First-principles data

Calculations on Bi8Se3S (space group P3m1) with PBE+D3(BJ) yield a heat of formation of -0.19 eV per atom.
With r2SCAN, we obtain for ZrW5N6 (space group P-31m) (+1% uniaxial strain along [1-100]) a density of states N(E) averaged over approximately EF ± 0.4 eV of 0.421 states/eV per atom.
With r2SCAN, we obtain for Ta2WC3 (space group P-3m1) a heat of formation of -0.39 eV per atom.
In experiments on PdSb (P63/mmc), the density is 9.41 g/cm³ (sudburyite, X-ray density) and a = 4.079, c = 5.587 Å (sudburyite). Calculations on sudburyite (PdSb) (space group P63/mmc) with PBE yield a density of 8.967 g/cm3, an average distance from each atom to its closest neighbor of 2.782 Å, an a of 4.141 Å, a lattice constant c of 5.690 Å and an average distance from the Pd site to its 8 nearest neighbors of 2.798 Å.